Simulation summary

Compound, Space group, Case, Method, Remark, Calculated VBM–CBM gap [eV]
C8H4Cr2Se8P2, "Cmce, #64", -, mBEEF, -, 1.09
ZrNbSn2Se8, Pm, on the lattice of ZrNbSn2S8, HSE06+D3(BJ), -, 0.00
C9H5N, "P-1, #2", "+1.5% biaxial strain in the (001) plane, other dimensions held", HSE06+D3(BJ), -, 3.84
K2PbBr4, C2/m, -, HSE, -, 3.77
lutetium orthotantalate, "Cmc2_1, #36", -, PBE0, -, 5.80
VGaO2, R-3m, -, r²SCAN, -, 0.00
HfPdFeGa intermetallic, "F-43m, #216", -, rMS-RPBEl, not the ground state, 0.00
C46H26Br6N8O12, P-1, at 3 GPa, HSE06+D3(BJ), -, 2.15